Calculations on a surface O atom (bonded to 2 La, and to Zr of the adsorbate; 0.2 Å below the adsorbate-free surface's top heavy atom; one of 2 alike) beside the adsorbed product of the step O-H* + O-Zr(NEtMe)3* → (O)2Zr(NEtMe)2* + HNEtMe (earlier: Zr(NEtMe)4 binds at O-H and loses NEtMe as HNEtMe) on hydroxylated hexagonal La2O3(0001), with 10.0 OH per nm² (coverage 0.83 per nm²) with r2SCAN+rVV10 (remark: one of several forms of this termination; the surface is metastable, as it has a lower form; the product may have lower forms) yield a r(O-La) of 2.46 angstrom and a r(O_surf–Zr_ads) of 1.98 angstrom.